Calculations on the reaction CH3C(CH)O* → CH3C(C)O* + H* on Mo(321) with RPBE//rev-vdW-DF2 yield a transition-state energy relative to the adsorbed reactant of 0.45 eV.

With optB88-vdW//rev-vdW-DF2, we obtain for the reaction BCl* → B* + Cl* on Rh(211) (remark: the same calculation in rev-vdW-DF2 missed its lab check) a transition-state energy relative to the adsorbed reactant of 0.31 eV.

Calculations on the surface reaction Zn(C2H5)2F_ads → Zn(C2H5)F_ads + C2H5_ads over Ru(0001) with rev-vdW-DF2 (remark: this method missed its lab check) yield a transition-state energy relative to the adsorbed reactant of 0.03 eV.

Calculations on the reaction Ti(N(CH3)2)(NH3)(Cp)* → Ti(N(CH3)2)(NH2)(Cp)* + H* on N/Ti-terminated TiN(100) with rev-vdW-DF2 (remark: this method missed its lab check) yield a transition-state energy relative to the adsorbed reactant of 0.29 eV.